DFT results

With DFT-PBE, we obtain for a Ga_Si center in 3C-carborundum in F-43m (substitution level 1/16) a substitution energy of 2.61 eV. With DFT-PBEsol, we obtain for Zn2HfSnO6 in R3 a volume of 11.4 Å^3/atom. Calculations on Ce2NAs in R-3m with DFT-PBEsol yield a lattice parameter a of 3.764 Å, a length of lattice vector c of 19.35 Å, a calculated density of 7.745 g/cc, a nearest-neighbor distance averaged over all atoms of 2.631 Å and a shortest interatomic distance d_min of 2.546 Å. With rVV10, we obtain for the (10-10) facet of SiGe5C6 in P31m (14.3 Å thin film) a calculated energy band gap of 0.34 eV. Calculations on a neutral N vacancy (next to 2 Hf, 2 Ti and 2 Zr) in Hf2ZrTi2N5 in C2/m (30-atom cell) with RPBE yield an average DOS within approximately ±0.4 eV of the Fermi level of 0.409 states/eV per atom. Calculations on the (10-10) facet of Zr2BC in R-3m (5.8 Å thin film) with WC yield a vacuum work function of 3.81 eV. Calculations on the (100) facet of SbVO4 in I-4m2 (3.9 Å thin film) with DFT-r2SCAN yield a calculated energy band gap of 2.67 eV. Calculations on zinc silicon nitride in R3m with DFT-PBE yield an effective mass of electrons of 0.20 m_0. Calculations on the (11-20) facet of BaAgAs in P63/mmc (4.6 Å thin film) with DFT-r2SCAN yield a nearest-neighbor distance averaged over all atoms of 2.778 Å, a slab thickness between the outermost nuclei of 2.177 Å and a shortest interatomic distance d_min of 2.532 Å. With HSE06@PBE, we obtain for Li4C2S5O in P1 a calculated energy band gap of 2.81 eV. With LAK, we obtain for the (0001) facet of α-quartz silicon(IV) oxide (10.9 Å thin film) an ionization potential (IP) of 8.72 eV. In experiments on SiO2 (amorphous), the ionisation energy is 9.4 eV. With DFT-PBE, we obtain for the (11-20) surface of Cs2TiCl3Br3 in R3m (14.8 Å film) an ionization potential (IP) of 6.46 eV. With DFT-PBE, we obtain for a Nb_W center in a sheet of tungsten(IV) telluride (12.5% Nb doping) an average DOS within approximately ±0.4 eV of the Fermi level of 0.245 states/eV per atom. Calculations on the (100) facet of Hf2CSi in Pmn21 (4.8 Å thin film) with DFT-PBEsol yield a nearest-neighbor distance averaged over all atoms of 2.239 Å, a slab thickness between the outermost nuclei of 3.186 Å and a shortest interatomic distance d_min of 2.034 Å. Calculations on the (001) facet of Al2Ge2O7 in C2/c (9.1 Å thin film) with DFT-PBE (remark: doubtful: it includes the strain energy of another functional's geometry) yield a surface energy γ of 1.12 J/m². Calculations on a two-dimensional (2D) nanosheet of ordered BiSbSe0.5Te2.5 with PBE0@PBE yield a calculated energy band gap of 1.59 eV. Calculations on the (110) facet of MnCoPdNi in Pmm2 (6.4 Å thin film) with revPBE (remark: doubtful: it includes the strain energy of another functional's geometry) yield a surface energy γ of 1.66 J/m². Calculations on a sheet of InS in P63/mmc (1 layer) with PBEsol+D3(BJ) yield an ionization potential (IP) of 6.43 eV. With DFT-PBE, we obtain for the (110) facet of Pb2OFCl in Cmme (8.0 Å thin film) a nearest-neighbor distance averaged over all atoms of 2.400 Å, a slab thickness between the outermost nuclei of 5.982 Å and a shortest interatomic distance d_min of 2.133 Å. With DFT-PBE, we obtain for a V_P^0 center (site 2 of 5) in Al6P5As in P3m1 (supercell of 36 atoms) (remark: doubtful) a calculated largest gap near EF of 0.400 eV. With DFT-PBEsol, we obtain for the (11-20) facet of rhombohedral perovskite lanthanum cobaltate (8.1 Å thin film) a nearest-neighbor distance averaged over all atoms of 1.969 Å, a slab thickness between the outermost nuclei of 7.406 Å and a shortest interatomic distance d_min of 1.820 Å. Calculations on a V_Sb^0 center in GST-124 in R-3m (supercell of 28 atoms) with DFT-PBE yield an average DOS within approximately ±0.4 eV of the Fermi level of 0.501 states/eV per atom. With DFT-PBE, we obtain for the (001) facet of rock salt indium mononitride in Fm-3m (9.4 Å thin film) a surface energy γ of 0.74 J/m². With PET-OMAD-S (machine-learned potential), we obtain for ordered PbS0.8Se0.2 in I4/mmm a min. optical phonon freq. at Γ (imag. as negative) of 22.18 cm⁻¹.